First-principles data

- Hf6RhTe2 (space group P-62m): r2SCAN states at the Fermi level 0.50 per eV per atom